Simulation summary

At the r2SCAN meta-GGA level, Rb2LiTaO4 (C2221) shows an E_f of -2.48 eV atom⁻¹.